Computed values

GGA-PBE gives NbW (#65) a density of states within about 0.2 eV of the Fermi level of 0.660 states/eV per atom and a mean Fermi velocity of 7.143 10⁵ m/s. GGA-PBE gives LaPdRuSn2 (#119) a density of states within about 0.2 eV of the Fermi level of 0.739 states/eV per atom. LDA gives alpha-GeSe (#62) (under uniaxial strain of +1.5% in the [001] direction) (remark: doubtful: it relaxed to a cell whose proportions differ from the given one's by over 8%) a hole mass (harmonic mean over directions) of 0.280 m_e, an energy relative to the unstrained cell of 0.260 meV/atom and a uniaxial stress, positive in tension of 0.323 GPa. GLLB-SC predicts that KAuBrI (#160) (1.5 GPa) has a calculated smallest direct gap of 0.426 eV. GGA-PBEsol gives WMo3N4 (#187) (+3.6% [11-20]/[1-100] shear strain) a mean distance to the nearest neighbour of 2.132 Å, a shortest distance from Mo to its first shell of neighbours of 2.125 Å and a longest distance from Mo to its first shell of neighbours of 2.232 Å. MACE-MPA-0 (machine-learned potential) predicts that Sn2SeTe (#123) (remark: without LO-TO splitting) has a highest zone-center phonon of 81 cm⁻¹. PET-OMat-S (machine-learned potential) predicts that Zn2SSe (#156) (under uniaxial strain of +0.75% in the [11-20] direction) (remark: without LO-TO splitting) has a highest zone-center phonon of 282 cm⁻¹. PBE+D4 gives BAl3Sb2As2 (#38) a lowest optical phonon at the zone centre (negative if imaginary) of 43.66 cm⁻¹. HSE predicts that SnSi4Ge5 (#119) has a calculated band gap of 0.8 eV. PBE+D3(BJ) gives CdZn3S2Te2 (Cmm2) (P2 order) an energy relative to the Cmm2 order of 0.000 meV/atom. GGA-PBEsol predicts that Nb3WO8 (#65) has a density of states within about 0.4 eV of the Fermi level of 0.461 states/eV per atom. HSE06@PBE gives GeSi2N4 (#9) (under biaxial strain of -3% in the (001) plane) a calculated smallest direct gap of 5.043 eV.